1. ordered Hg0.125Cd0.875Te (space group F-43m, #216): r2SCAN+rVV10 isochoric specific heat at 298 K 0.194 J/(g K)
2. BaNi3FeO8 (space group C2/m): r2SCAN+U and PBEsol+U electronic permittivity 6.48, ionic permittivity 6.34, refractive index 2.55, birefringence 1.060, reflectance below the gap 0.190, electronic polarisability 27.8 Å³ per formula unit